Calculated properties

crystal; space group; case; theory; result; measured
B2 ScMg; Pm-3m; no spin; DFT (r2SCAN); mean atomic volume 23.3 A^3/atom; -
Li2BeSiS4; I-4; -; DFT (r2SCAN); net magnetization 0.00 μB per atom; -
CsNaLa2O4; P-1; -; r2SCAN+rVV10; E_form -2.80 eV/atom; -
NaCaAl4; F-43m; -; anisotropic Eliashberg theory in PBEsol; superconducting transition temperature from anisotropic Eliashberg theory 4.6 K; -
Gd2Y3P4; R-3m; -; DFT (r2SCAN); "maximum atomic magnetic moment μ_max 7.13 Bohr magnetons; saturation magnetisation μ_0M_s 0.00 T; magnitude of the spin polarization at the Fermi level 0.0 %; energy of the lowest non-ferromagnetic order relative to the ferromagnetic state -23 meV per magnetic atom"; -
LiMgAlAs2; P-4m2; -; DFT (r2SCAN); computed energy band gap 1.25 eV; -
Li3TeI; P2_1/m; -; r2SCAN+rVV10; net magnetization 0.00 μB per atom; -
Cs2PbI2Cl2; I4/mmm; -; hybrid DFT (HSE06); "computed Eg^dir 3.20 eV; volumetric mass density 4.19 g/cm3; energy above the convex hull of competing phases -19 meV/atom"; optical gap = 3.04 eV (direct, exciton absorption subtracted, UV-vis diffuse reflectance)
Ca2Ge; Pnma; -; hybrid DFT (HSE06); computed energy band gap 0.70 eV; -
CrTc2O8; C2/m; -; r2SCAN+rVV10; mean atomic volume 13.4 A^3/atom; -
NaAs; P212121; -; hybrid DFT (HSE06); computed Eg^dir 1.22 eV; -
PbPtBr6; P42/m; -; r2SCAN+rVV10; net magnetization 0.00 μB per atom; -